Computed values

With r2SCAN+rVV10, we obtain for CuAu-ordered Ga0.5Al0.5As (space group P-4m2) a modulus of rigidity (G) of 46 GPa and an elastic modulus (E) of 115 GPa.
Calculations on Cu2ZnGeTe3S (space group Cm) with r2SCAN+rVV10 yield a modulus of rigidity (G) of 28 GPa and an elastic modulus (E) of 74 GPa.
With r2SCAN+U, we obtain for VO(PO4) (space group P4/n) a modulus of rigidity (G) of 43 GPa and an elastic modulus (E) of 97 GPa.
Calculations on molybdenum rhenium oxide (MoRe3O8) (space group P2) with PBEsol yield a modulus of rigidity (G) of 160 GPa and an elastic modulus (E) of 406 GPa.